First-principles data

CdHg₂Se₂Te [Cmc2₁] by DFT-r2SCAN => minimum optical phonon frequency ω_min at the Γ point (imaginary modes negative) 19.01 cm-1, average κ_L at room temperature 0.537 W m⁻¹ K⁻¹, average lattice thermal conductivity of the isotopically pure crystal at room temperature 0.538 W m⁻¹ K⁻¹
ordered AgCdInTe₀.₅Se₂.₅ [P1] by DFT-r2SCAN => minimum optical phonon frequency ω_min at the Γ point (imaginary modes negative) 26.87 cm-1
LiMgAgTe₂ [I4̄m2] by PET-OMat-S (machine-learned potential) => minimum optical phonon frequency ω_min at the Γ point (imaginary modes negative) -137.6 cm-1
ordered In₀.₂Ga₀.₄Al₀.₄P [Imm2] by DFT-PBEsol => minimum optical phonon frequency ω_min at the Γ point (imaginary modes negative) 62.94 cm-1, ε_∞ (isotropic average) 9.735, average κ_L at room temperature 28.13 W m⁻¹ K⁻¹, average lattice thermal conductivity of the isotopically pure crystal at room temperature 28.68 W m⁻¹ K⁻¹, mean long-wavelength refractive index 3.120
Ba₂CuO₃ [Immm], +0.75% (001) biaxial strain by DFT-r2SCAN => minimum optical phonon frequency ω_min at the Γ point (imaginary modes negative) 88.00 cm-1
ordered Mg₀.₅Hg₀.₅C₂N₂S₂ [I4̄] by DFT-PBEsol => minimum optical phonon frequency ω_min at the Γ point (imaginary modes negative) 35.10 cm-1
Ta₃S₂ [I4/mmm] by DFT (LDA) => minimum optical phonon frequency ω_min at the Γ point (imaginary modes negative) 75.96 cm-1
AlInSi2S6 [Cm], +2.4% uniaxial strain along [100], other dimensions held by HSE06+D3(BJ) => minimum optical phonon frequency ω_min at the Γ point (imaginary modes negative) 66.16 cm-1